Q: What does HSE06-D3//r2SCAN+rVV10 give for atomic N adsorbed on amorphous InGaZnO4 with 6.9 OH per nm² (coverage 0.86 per nm²) (remark: not checked against measurements; one small patch, and a learned potential made the glass; the surface is metastable, as it has a lower form; a bond of the surface opens)?
A: The adsorbate binding energy E_b (more negative = stronger binding) is -1.81 eV and the adsorption energy relative to ½ N₂ is 3.10 eV.

Task: estimate the ωB97M-V//r2SCAN+rVV10 result for SiF₄-adsorbed hydroxylated bixbyite Y₂O₃ (111) surface, 3.1 bridging OH groups/nm² (molecular adsorbate, areal density 0.52 nm⁻²) (remark: not checked against measurements).
Answer: adsorbate binding energy E_b (more negative = stronger binding) -2.59 eV

Task: estimate the vdW-DF2 result for EtNH2 adsorbed on bare CoSi2(111), ending in a Si-Co-Si trilayer (coverage 0.91 per nm², intact) (remark: not checked against measurements).
Answer: adsorbate binding energy E_b (more negative = stronger binding) -0.84 eV

Q: What does HSE06-D3//r2SCAN+rVV10 give for BuPO3H2 adsorbed on 4H-SiC(0001), with one OH on each top Si atom (molecular adsorbate, areal density 0.56 nm⁻²) (remark: not checked against measurements; an idealized termination)?
A: The adsorbate binding energy E_b (more negative = stronger binding) is -1.07 eV.

Q: What does RPBE//rev-vdW-DF2 give for CH₃CHCH₂ adsorbed on the silicon-terminated (021) face of the C49 polymorph of TiSi₂ (a axis shortest, b axis longest) (remark: the same calculation in rev-vdW-DF2 missed its lab check)?
A: The adsorption energy ΔE_ads (exothermic negative) is -0.30 eV and the ΔE_f [CH₄(g)/H₂(g) reference] is 2.74 eV.

Q: What does r2SCAN+rVV10 give for hexafluorobutadiene adsorbed on bare Pt(111) (coverage 0.94 per nm², intact) (remark: this method missed its lab check)?
A: The adsorbate binding energy E_b (more negative = stronger binding) is -3.53 eV.

Task: estimate the HSE06-D3//r2SCAN+rVV10 result for SiMe3(NHSiMe3) adsorbed on hydroxylated monoclinic HfO2(-111), with 2.3 terminal OH and 2.3 bridging OH per nm² (molecular adsorbate, areal density 0.76 nm⁻²) (remark: not checked against measurements).
Answer: adsorbate binding energy E_b (more negative = stronger binding) -1.49 eV

Task: estimate the ωB97M-V//r2SCAN+rVV10 result for TiCl4 adsorbed on fluorinated monoclinic ZrO2(001), with 7.5 bridging F per nm² (coverage 0.93 per nm², intact) (remark: not checked against measurements).
Answer: adsorbate binding energy E_b (more negative = stronger binding) -2.07 eV

Q: What does rev-vdW-DF2//r2SCAN+rVV10 give for MgCp2 adsorbed on amorphous SiO2 with 4.1 OH per nm² (molecular adsorbate, areal density 0.69 nm⁻²) (remark: the same calculation in r2SCAN+rVV10 missed its lab check; partly dissociated, with a bond stretched by over 18%; one small patch, and a learned potential made the glass; the surface is metastable, as it has a lower form)?
A: The adsorbate binding energy E_b (more negative = stronger binding) is -0.83 eV.

Q: What does RPBE-D3//r2SCAN+rVV10 give for adsorbed BI₃ on hydroxylated alpha-Al₂O₃(0001), 15.3 bridging OH/nm² (molecular adsorbate, areal density 0.73 nm⁻²) (remark: not checked against measurements; a bond of the surface opens)?
A: The adsorbate binding energy E_b (more negative = stronger binding) is -1.57 eV.

Q: What does r2SCAN+rVV10//rev-vdW-DF2 give for TaCl₃ surface species on a TaSi₂(101̄2) slab with silicon termination (remark: the same calculation in rev-vdW-DF2 missed its lab check; the surface itself rearranges)?
A: The adsorption energy ΔE_ads (exothermic negative) is -4.47 eV and the formation energy, ΔE_form, using solid Ta, HCl gas and H₂ gas as references is -4.60 eV.

Task: estimate the rev-vdW-DF2 result for CpH adsorbed on Si-terminated PtSi(011) (axes b < a < c) (remark: this method missed its lab check).
Answer: adsorption energy ΔE_ads (exothermic negative) -2.18 eV and ΔE_f [CH₄(g)/H₂(g) reference] 3.82 eV